Within PET-MAD corrected by r²SCAN+U, by classical dynamics, BaLaF$_5$ (C2/c) (element: F, temperature: 800, vacancies: 1) is found to have a log₁₀ of the fluorine self-diffusion coefficient (or its upper limit) from molecular dynamics with a DFT-corrected interatomic potential at 800 K with 1% of F sites vacant of -6.17 cm²/s and a log₁₀ F-ion conductivity (or upper bound) at 800 K with 1% F vacancies from MD with a DFT-corrected potential of -0.85 S/cm.